Within r2SCAN-L, Al₂AgCuC₂O₂Cl₈ (space group No. 1) (remark: doubtful: it includes the strain energy of another functional's geometry) is found to have an energy of mixing from CuAlCOCl4 and AgAlCOCl4 in the P-1 structure of 3.408 meV/atom.